First-principles data

| compound | system | method | remark | IR intensity per cell with the field normal to the surface [km/mol] |
|---|---|---|---|---|
| α-cristobalite SiO2(101) with 4.9 single silanols per nm² | band of the O-H stretch of OH bonded to Si (mixed with the O-H stretch of weakly hydrogen-bonded OH bonded to Si; one mode per cell) at the reacting site after the step O-SiMe3* + AlMe3 → O-AlMe2* + SiMe4 (earlier: SiMe3(NMe2) binds at O-H and loses NMe2 as HNMe2), 1.6 nm² cell | PBEsol | not checked against measurements; the product may have lower forms | 100 |